Ga2AlB2P5 in R3m, R3m order with 43% unlike pairs by PET-OMAD-S (machine-learned potential) => volume 17 Å³/atom
Mg3ZnCd2S4Se2 in P1 by r2SCAN-L => hole mass (harmonic mean over directions) 0.600 m_e
V4W3 in I4/mmm, sheared by +1.2% between the [110] and [001] axes by PET-OMat-S (machine-learned potential) => energy relative to the unstrained cell 0.269 meV/atom, shear stress 0.463 GPa
selenium (Se) in C2/c, external pressure of 4 GPa by TASK => hole mass (harmonic mean over directions) 0.499 m_e; vs experiment: Se (trigonal, P3121) at ambient pressure: hole mass 1.4 m_e (density-of-states)
Ba5SrTi4O14 in Amm2 by r2SCAN-L => mean electron effective mass 0.69 m_e
ordered Al0.5Ga0.5 in R-3m, (0001) plane strained biaxially by -1.5% by OFR2 (remark: doubtful: the k-mesh, or the interpolation on it, may be too coarse) => volume 16 Å³/atom
Hf6NiGa2 in P-62m, -1.5% uniaxial strain along [0001] by DFT-r2SCAN => lattice constant a 7.726 Å, lattice constant c 3.294 Å, density 12.37 g/cm³, mean distance to the nearest neighbour 2.734 Å, shortest distance from Hf to its first shell of neighbours 2.558 Å, longest distance from Hf to its first shell of neighbours 3.294 Å
TiTaW4 in F-43m by DFT-r2SCAN => volume 17 Å³/atom
cubic SrWO3 by DFT-PBEsol => volume 13 Å³/atom
LuSbO4 in I41/amd, on the lattice of LuVO4 by MS-PBEl => computed band gap 2.9 eV
ordered Sn0.1875Si0.8125 in R3m by DFT-PBEsol => volume 22 Å³/atom
BiAlCl6 in R-3 by PET-OMat-S+D3(BJ) (machine-learned potential) => elastic constant C44 29.26 GPa, Poisson's ratio (Hill average) 0.239, longitudinal speed of sound in a polycrystal 3.925 km/s, transverse speed of sound in a polycrystal 2.297 km/s, elastic Debye temperature 262.7 K
W3MoCu2Co10 in P4/mmm, external pressure of 2.5 GPa by DFT-r2SCAN => volume 12 Å³/atom
InHfZr2N4 in P2/m by SevenNet-l3i5 (machine-learned potential) => formation energy -1.1 eV/atom
SeTe in C2/m, (001) plane strained biaxially by -1% by HSE06+D3(BJ) => density of states within about 0.2 eV of the Fermi level 0.209 states/eV per atom, mean Fermi velocity 9.481 10⁵ m/s
Pd2B in I4/mcm, in the unit cell of Co2B by DFT (LDA) => density of states within about 0.4 eV of the Fermi level 0.319 states/eV per atom